PBEsol on r2SCAN+rVV10 geometries gives a shorted capacitor of polar (Pca21) Hf0.5Zr0.5O2 (111) between Ru(0001) electrodes (6 cation planes thick, ordered alloy, hcp Ru strained to fit the film, abrupt single-domain model, polarization counted from cubic fluorite, with Mo in place of all the outermost cations and 1 O added for each outermost cation at its top interface) (remark: not checked against measurements; rough, as the potential in the film isn't linear; such voltages were far off in lab checks, mostly with the wrong sign) a built-in bias Vbi (TE minus BE electron barrier, D = 0) of 0.33 V.